According to PET-MAD-S 1.6 (machine-learned potential), TiSnSe4 (No. 17) has a mean atomic volume of 30.6 Å^3/atom.

According to GGA-PBEsol, Ga3AlSbAs3 (Pm) has a calculated band gap of 0.15 eV.